- initially bare GaAs(110), after adsorbing 5.9 H per nm², 1.35 nm² cell: HSE06//r²SCAN+rVV10 (remark: r2SCAN+rVV10 missed its lab check on level shifts) vacuum-level shift ΔE_vac from the unmodified surface, with the slab-interior potential as reference -0.13 eV
- amorphous In2O3 (a-In2O3), O atom (bonded to 4 In at 2.07 to 2.30 Å) (the lower in coupling of 2 such), defect-free, melt-quenched sample 5: DFT-r2SCAN (remark: such values missed their lab check; a learned potential made the glass) C_Q (e²qQ/h) of ¹⁷O -3.07 MHz, EFG asymmetry parameter η 0.69
- wurtzite gallium(III) nitride (P63mc, no. 186), (Sc_Ga + Li_Ga) complex, charge 0, spin 1, about Cs symmetry, nucleus: Ga with 4 N at 1.93 to 1.96 Å, 1.96 Å from the atom with the most spin, mean of 2 alike: DD-PBE0 on HSE06 geometries (remark: the isotropic part lacks core polarization) isotropic hf interaction constant a of ⁶⁹Ga -46.7 MHz, Ga-69 dipolar hyperfine constant A_dip (A∥ = A_iso + 2A_dip) 1.39 MHz
- clean AlN(11-20) slab, neutral Be atom on Al's site, in-plane supercell area of 1.07 nm²: HSE06-D3(BJ)//r²SCAN+rVV10 (remark: r2SCAN+rVV10 missed its lab check; includes a rearrangement of the surface; its electronic state is in doubt) energy change on moving the atom from the fifth to the third atomic layer, negative if favourable 0.05 eV
- non-crystalline ZnSnO3, reaction Sn-O + NH3 → Sn-NH2 + H-O of one molecule with one Sn-O bond, at one 1.96 Å bond picked for a low transition state, with the attacked Sn bonded to 5 O, and the leaving O to 1 Sn and 2 Zn at angles of 110° and 112° to the bond, at the transition state: r²SCAN+rVV10 (remark: a learned potential made the glass; other bonds change too; the attacked bond doesn't fully break; a higher saddle may lie on the way) distance of the departing oxygen atom from the attacked tin atom 2.23 Å, d(Sn–N) between the attacked atom and the N from the molecule 2.05 Å, distance between the N of the molecule and the transferred H 1.52 Å, leaving O–transferred H separation 1.04 Å
- Zr(cyclo[CCHCHCHCH])Cp adsorbed on Al-terminated D023-ZrAl3(110): RPBE//rev-vdW-DF2 (remark: the same calculation in rev-vdW-DF2 missed its lab check; an adsorbate's ring lies on the surface, and has nearly left its metal) formation energy relative to Zr(s), CH4(g) and H2(g) 11.15 eV
- β-phase Si3N4(0001) at coverages of 6.0 NH2 nm⁻² and 6.0 NH nm⁻², reaction N-H* + AlHMe2 → N-AlMe2* + H2 (first ligand exchange), in-plane supercell area of 1.50 nm²: transition-state theory on r²SCAN+rVV10 (remark: this method missed its lab check on barriers) lg(r/s⁻¹) per vacant site for reaction from the gas phase at 400 °C and 1 Torr 3.5, base-10 log of the elementary-step rate constant, in s⁻¹, from the adsorbed initial state at 100 °C -0.9, base-10 log of the elementary-step rate constant, in s⁻¹, from the adsorbed initial state at 200 °C 2.0, base-10 log of the elementary-step rate constant, in s⁻¹, from the adsorbed initial state at 300 °C 3.9, base-10 log of the elementary-step rate constant, in s⁻¹, from the adsorbed initial state at 400 °C 5.2
- hydroxylated α-cristobalite SiO2(101) with 4.9 single silanols per nm², reaction O-H* + Mn(iPr-amd)2 → O-Mn(iPr-amd)* + HiPr-amd (first ligand exchange; iPr-amd = N,N'-diisopropylacetamidinato), A = 1.63 nm² per surface cell: r²SCAN+rVV10 (remark: not checked against measurements) adsorption energy of the reactant before it reacts (negative values mean binding) -1.26 eV
- F-covered bixbyite Y2O3(111) with 3.1 F atoms per nm², top Y atom (originally bonded to 3 O and 3 F) carrying 1 H (the surface has 1 F fewer), surface area of 1.94 nm² per cell: r²SCAN+rVV10 Y Bader charge 2.21 e, Δz(Y), outward positive -0.01 Å, minimum bond length of the Y atom to the surface 2.18 Å, remaining back-bond count of the Y atom to the surface 5
- amorphous In-Zn-O with In:Zn = 1:2, O atom (bonded to 2 In and 2 Zn; 2.90 Å from the defect) at an O vacancy with two H 4.1 and 4.2 Å away (charge 0; as two H on metals; the missing O was bonded to 4 In; the metals nearest to the vacant site are In at 2.3 Å, In at 2.6 Å, In at 2.6 Å, In at 2.8 Å and Zn at 3.0 Å): LAK on r²SCAN geometries (remark: such values missed their lab check; a learned potential made the glass) C_Q (e²qQ/h) of ¹⁷O -1.87 MHz
- polar orthorhombic (Pca21) Hf0.25Zr0.75O2 with Ba on 3.12% of the cation sites and compensating vacancies on 1.56% of the O sites, stress-free, one quasi-random Zr24Hf7BaO63 cell: r²SCAN+rVV10 Bader charge of Ba (average) 1.53 e, Bader charge of Zr (average) 2.68 e, Bader charge of Hf (average) 2.73 e, Bader charge of O (average) -1.35 e
- Ni (nickel) (Fm-3m, no. 225), S bound to a monovacancy, ferromagnetic phase: r²SCAN on rescaled RPBE geometries (remark: not checked against measurements; this functional tends to overestimate metals' moments) log₁₀(N_vac/N_host) for a trapped S fraction of 0.5 at T = 100 °C -48.6, log₁₀(N_vac/N_host) for a trapped S fraction of 0.5 at T = 400 °C -28.0, log₁₀(N_vac/N_host) for a trapped S fraction of 0.5 at T = 800 °C -18.5
- tetragonal SrTiO3 (I4/mcm), Pt on Ti's site, net spin 0 μB at charge 0 and 1 μB at charge -1: HISS (remark: depends on the cell's size; may include a distortion of the host itself; such barriers missed their lab check, and real ones can be far lower) height of the crossing point above the initial-state minimum in the configuration coordinate diagram, electron capture at q = 0 0.25 eV, classical barrier for hole capture at charge state -1 (configuration-coordinate diagram) 0.85 eV
- solid Gd(thd)3(C7H10N2) (C7H10N2 has SMILES CN(C)c1ccncc1), molecular crystal in P21, 2 formula units in the primitive cell, hypothetical structure modelled on the Tb analogue: r²SCAN-D4//rev-vdW-DF2 (remark: the same calculation in rev-vdW-DF2 missed its lab check on differences between like compounds) ΔE_sub (static, no vibrations) 188.7 kJ/mol, molar enthalpy of sublimation at T = 298 K, taken as the electronic sublimation energy minus 2RT 183.7 kJ/mol, dispersion component (D4) of the static energy of sublimation 143.1 kJ/mol
- protonolysis reaction WO(NH2)Cl3(g) + NH3(g) → WO(NH2)2Cl2(g) + HCl(g): ωB97X-D3(BJ) length of the reacting W–Cl bond in the first reactant 2.32 Å, BO_Mayer(W–Cl) of the reacting bond in reactant 1 1.05, W partial charge in the first reactant (Hirshfeld scheme) 0.71 e, separation between the H and N atoms of the second reactant's reacting bond 1.01 Å, second-reactant Mayer bond order for the H–N bond that undergoes reaction 1.00
- diamond cubic elemental silicon, (Ni_i + S_Si) complex, charge 0, atom: Ni with 1 S at 2.17 Å and 5 Si at 2.29 to 2.60 Å, part of the defect: PBEsol ΔSCF on r²SCAN geometries (remark: such values missed their lab check, which had only other elements; one k-point can split like atoms by about 0.3 eV) Ni 2p core-level shift with respect to the nickel interstitial in the 0 charge state 0.27 eV
- 2H-aluminium nitride, (Mg_Al + Hf_Al) complex, charge 0, atom: Mg with 4 N at 1.99 to 2.07 Å, part of the defect: HSE06 ΔSCF on r²SCAN geometries (remark: such values missed their lab check, which had only other elements; the frozen core may make Mg's shifts 10 to 20% too large) ΔE_B(Mg 2p) relative to Mg_Al (q = -1) 0.59 eV
- 4H-carborundum, (O_i + Be_Si) complex, 4H polytype, charge -1, spin 1/2, on the quasi-cubic site of Si, about Cs symmetry, nucleus: Si with 4 C at 1.81 to 1.88 Å, 1.81 Å from the atom with the most spin, mean of 2 alike: r²SCAN on HSE06 geometries site spin magnetisation (Voronoi-cell integration) 0.004 electrons
- bare Al(111), ordered monolayer of the alkyne C20H38 (R-C≡CH → RCC* + ½ H2, R = octadecyl), 4.15 molecules per nm², 2 per cell: r²SCAN+rVV10 on rev-vdW-DF2 geometries (remark: this kind of calculation missed its lab check; such changes were mostly too negative; a thicker slab binds a little more weakly) overlayer-induced change in work function ΔW -1.14 eV
- subsurface S_i below the stepped Rh(211) surface, 1.4 S nm⁻², minimum-energy site for 2.15 Å ≤ depth ≤ 4.3 Å: rev-vdW-DF2 (remark: metastable, as a structure with a displaced host atom lies lower) S vibrational frequency (lowest of three modes, frozen lattice) 427 cm^-1, median of the three sulfur vibration frequencies in the rigid-lattice approximation 450 cm^-1, vibrational wavenumber of S in the frozen host (highest of its three modes) 466 cm^-1
- the Mo adatom on Si-terminated C11b MoSi2(101), ideal cut, lowest-energy termination: DFT-r2SCAN (remark: this method missed its lab check on pure metals' adatoms; this ideal face wouldn't be stable in equilibrium) hopping barrier along [010] 0.97 eV
- clean (111) surface of iridium, band of the symmetric W-Cl stretch of Cl bonded to Ir and W (one mode per cell) at the reacting site after the step WCl5 → WCl4* + Cl*, in-plane cell area of 1.0 nm²: DFT-PBEsol (remark: such values missed their lab check in r2SCAN+rVV10; the product may have lower forms) harmonic normal-mode frequency 313 cm^-1
- Ta5N6 (P63/mcm), interstitial H, most stable site, H next to 1 N, host N displaced off the lattice sites, H taken from H2 gas: PBEsol on rescaled r²SCAN geometries (remark: not checked against measurements; the real crystal is probably full of vacancies, unlike this ideal one) solution energy E_sol excluding zero-point energy 0.67 eV, energy of solution corrected for zero-point vibrations using r2SCAN frequencies 0.88 eV
- amorphous Al2O3 capped with amorphous HfO2, O atom (bonded to 4 Hf at 2.11 to 2.59 Å; 4.5 Å from the defect's centre; 3.4 Å into the amorphous HfO2 from the other interface) at an O vacancy (charge +1; spin moment 1 μB; 4.1 Å into the amorphous HfO2 from the interface) in a stack: HSE06 ΔSCF (remark: atoms' shifts narrowly missed their lab check; one small model of the interface; the mean of any spin-split line; includes a wider rearrangement of the stack) O 1s binding energy shift with respect to the same atom without the defect 0.23 eV
- BAs (boron monoarsenide) (F-43m, no. 216), substitutional O on the As site at the B-core 30° Shockley partial, Burgers vector 1/6⟨112⟩, line along ⟨110⟩, glide plane (111), core structure: glide set, with its core atoms paired along the line, one defect per 13.5 Å of line: DFT-r2SCAN (remark: this method missed its lab check in Si; the clean dislocation would itself be charged) dislocation binding energy of the defect with charge 0, positive if attractive 1.51 eV
- amorphous In-Ga-O with In:Ga = 1:2, O atom (bonded to 2 In and 1 Ga; 2.41 Å from the defect) at an O vacancy (charge +2; the missing O was bonded to 2 In and 2 Ga; nearest metals In at 2.0 Å, Ga at 2.3 Å, Ga at 2.4 Å, In at 2.5 Å and In at 3.5 Å): DFT-r2SCAN (remark: such values missed their lab check; a learned potential made the glass; the sign means little, as η is near 1) C_Q (e²qQ/h) of ¹⁷O 5.26 MHz, EFG asymmetry parameter η 0.97
- gaseous SbOCl, name: chlorooxoantimony: G0W0@ωB97X-D3(BJ)//ωB97X-D3(BJ) (remark: not checked against measurements) binding energy of occupied level 8, counted from the highest, with levels of like energy grouped 25.1 eV, binding energy of occupied level 9, counted from the highest, with levels of like energy grouped 28.2 eV
- SiHN(CH3)2(a) → SiN(CH3)2(a) + H(a) on Ti5Si3(0001)-Si/Ti: harmonic transition-state theory on rev-vdW-DF2 (remark: this method missed its lab check on barriers; the program warned about an electronic state; the barrier may be too low, as DFT didn't follow the whole path) log10 k_f(200 °C) in s⁻¹ 6.5, log10 k_f(300 °C) in s⁻¹ 7.8, log10 k_f(400 °C) in s⁻¹ 8.6, lg(k_rev/s⁻¹) at 300 °C, site-normalised, unit coverages 1.7
- clean NiSi(010) surface (indexed in Pnma with b as the shortest axis), N atom (bonded to 2 C and Hf; one of 2 alike) of intact adsorbed Hf(NMe2)4, areal coverage of 0.44 per square nanometer: RPBE ΔSCF on r²SCAN+rVV10 geometries (remark: its lab check passed, but had no case like this; the thin slab distorts; the surface is metastable, as it has a lower form; partly dissociated, with a bond stretched by over 18%) BE(N 1s) relative to the Fermi edge with single-line experimental calibration 398.06 eV
- amorphous Ga-Zn-O with Ga:Zn = 2:1, O atom (neighbours Ga at 1.87 Å (which has 3 O), Ga at 1.88 Å (5 O), Ga at 1.98 Å (5 O); 3.06 Å from the defect) at an O vacancy (charge 0; the missing O was bonded to 3 Ga; nearest metals Ga at 1.4 Å, Ga at 1.6 Å, Ga at 2.0 Å, Zn at 3.4 Å and Ga at 3.5 Å), broadening width 1 eV, energies corrected to reproduce the experimental peak in ZnO: LAK with a full core hole on r²SCAN geometries (remark: such values missed their lab check; a learned potential made the glass) X-ray absorption onset E_onset at the O K edge (0.25 Mb criterion) 531.87 eV, normalized first moment of the O K-edge XAS spectrum over 528–548 eV 539.09 eV, oxygen K-edge absorption peak energy (1st of 5 peaks) 533.8 eV, O K-edge NEXAFS peak energy (2nd peak out of 5) 536.3 eV, O K-edge photoabsorption peak location (no. 3 of 5) 538.3 eV, O K-edge XAS peak position (4th of 5 peaks) 540.8 eV
- amorphous Al2O3 capped with amorphous ZrO2, O atom (bonded to 3 Zr at 2.00 to 2.10 Å; 2.5 Å from the defect's centre; 1.5 Å into the amorphous ZrO2 from the interface) at an O vacancy (charge 0; 1.9 Å into the amorphous ZrO2 from the interface) in a stack: r²SCAN ΔSCF on HSE06 geometries (remark: atoms' shifts narrowly missed their lab check; one small model of the interface) O 1s binding energy shift with respect to the same atom without the defect -0.07 eV
- interstitial O near the interface of amorphous HfO2 on amorphous In2O3, 0.3 Å into the amorphous HfO2 from interface 2, bonded to 1 Hf + 2 O at charge +2, bonded to 3 Hf at charge -2: TASK (remark: one site in one model; the glass itself may hold the carrier; includes a wider rearrangement of the stack; its depth differs with its charge; the same calculation in HSE06 missed its lab check) 0/-2 trap level above the valence band edge of amorphous In2O3 1.05 eV